Substitutional B on the Ga site neighboring substitutional Li on the Ga site (BGa–LiGa) in hexagonal GaN (charge -1, spin 1/2, about C1 symmetry, nucleus: Ga with 4 N at 1.94 to 2.00 Å, 3.27 Å from the atom with the most spin) was studied in HSE06 (remark: the isotropic part lacks core polarization), where its isotropic ⁶⁹Ga hyperfine coupling a equals -9.82 MHz and its axial ⁶⁹Ga hyperfine coupling b (A∥ = a + 2b) equals 0.62 MHz. Within PBEsol on HSE06 geometries, substitutional Ca on the Ga site neighboring substitutional Li on the Ga site (CaGa–LiGa) in beta-Ga2O3 (charge 0, spin 1/2, on the Ga site with 4 O at a mean 1.84 Å and the Ga site with 6 O at a mean 2.00 Å, about C1 symmetry, nucleus: Ga with 5 O at 1.87 to 2.04 Å, 3.95 Å from the atom with the most spin) (remark: the isotropic part lacks core polarization) is found to have an isotropic ⁶⁹Ga hyperfine coupling a of -5.10 MHz and an axial ⁶⁹Ga hyperfine coupling b (A∥ = a + 2b) of 0.47 MHz.